First-principles data

With r2SCAN meta-GGA, we obtain for the (10-12) facet of YAu2Ga intermetallic (space group P63/mmc) (outermost layer half a plane of Au, subsurface YAu) a direction-averaged surface stress (tensile positive) of 0.5 N/m.